DFT results

DFT (PBE) gives Zr2TiPdSi4 in Pm, #6 (+2.4% equibiaxial strain in (010), other strain components zero) a DOS within ~0.2 eV of E_F of 0.558 states/eV per atom.